Computed values

## K2Co(HPO3)2·2H2O [C2/m, no. 12]
r2SCAN+U results
mean Bader charge on potassium atoms: 0.88 e
mean Bader charge on cobalt atoms: 1.48 e
mean Bader charge on hydrogen atoms: 0.21 e
mean Bader charge on phosphorus atoms: 3.67 e
mean Bader charge on oxygen atoms: -1.48 e